Simulation summary

With PBE0-D3(BJ)//ωB97X-D3(BJ), we obtain for the reactant complex of the gas-phase abstraction Al(CH3CH(CH3)O)(CH3)2 + NH2 → Al(CH3C(CH3)O)(CH3)2 + NH3 (doublet spin state) (remark: not checked against measurements) a H(298 K) − ΣH(free reactants, 298 K) of -121.5 kJ mol⁻¹. With PBEsol on HSE06 geometries, we obtain for the (Ga_{Si}–Se_{Si}) defect complex in Si (charge 0, spin 1/2, about C3v symmetry, nucleus: Se with 3 Si at 2.49 Å and 1 Ga at 2.63 Å, part of the defect, 2.49 Å from the atom with the most spin) (remark: probably depends on the cell's size) a net spin within the atom's Voronoi cell of 0.039 electrons. With RPBE//rev-vdW-DF2, we obtain for the SiCl2SiCl3–Cl bond-breaking step Si2Cl6* → SiCl2SiCl3* + Cl* on Si-terminated Mo3Si(110) with 3.0 CO nm⁻² preadsorbed (1.35 nm² surface supercell) (remark: DFT didn't follow the whole path; the reactant is unbound in this method, so this means little) an activation energy (E_a) relative to the adsorbed reactant state of 0.76 eV. With HSE06, we obtain for the (Al_{La}–H_{i}) defect complex in A-La2O3 (charge 0, spin 1/2, about C1 symmetry, nucleus: Al with 4 O at 1.79 to 1.80 Å, part of the defect, 4.08 Å from the atom with the most spin) (remark: this charge is never the stable one; the cell is far too small for this state) an aluminum-27 nuclear quadrupole coupling eQV_zz/h of 7.11 MHz, an asymmetry parameter η of 0.47, a net spin within the atom's Voronoi cell of 0.003 electrons, a s-orbital spin population in the atom's PAW sphere of 0.001 electrons and a d-projected spin magnetization within the atom's PAW sphere of 0.001 electrons.